When a (1 1 0)-oriented surface of AuPd5Mg4 (space group P4/mmm) (9.1 Å thick) is calculated with r2SCAN meta-GGA, the avg. NN distance r_NN is 2.672 Å, the distance between the top and bottom atomic planes of the slab is 7.452 Å and the separation of the closest pair of atoms is 2.626 Å.
When a (0001)-oriented surface of Bi3Se3O (space group P63/m) (9.0 Å thick) is calculated with r2SCAN meta-GGA, the avg. NN distance r_NN is 2.509 Å, the distance between the top and bottom atomic planes of the slab is 5.991 Å and the separation of the closest pair of atoms is 2.218 Å.